First-principles data

[r2SCAN meta-GGA] YPdAuSi2 (I-4m2, no. 119): Si 3p electron count per atom (filled states) = 3.1, normalized first moment of the occupied Si 3p projected density of states about EF = -3.99 eV
[r2SCAN+U] MnTaO5 (Pnma, no. 62): cell volume per atom = 15.9 Å3/atom